F on O's site next to interstitial O in HfO2 (Pca21) was studied in PBE0 (remark: F_O–O_i(-1) has rearranged away from the named sites), where its binding energy of the complex for F<sub>O</sub><sup>+</sup> + O<sub>i</sub><sup>2-</sup> -> (F<sub>O</sub>-O<sub>i</sub>)<sup>-</sup> (energy cost of separating the pair) equals 1.10 eV.

Within HSE06, C on O's site next to interstitial Cu in alpha-quartz SiO2 (P3221) (remark: C_O–Cu_i(+3) may not be converged; the host may rearrange around C_O–Cu_i(+3)) is found to have a binding energy of the complex for E<sub>F</sub> at the VBM (energy cost of separating the pair) of -2.90 eV.